Calculated properties

Compound	Space group	Theory	Conduction-band density of states effective mass [m_e]	Hole DOS mass [m_e]
calcium lead oxide (Ca2Pb3O8)	C2/m, monoclinic	r2SCAN, at 300 K	0.37	7.98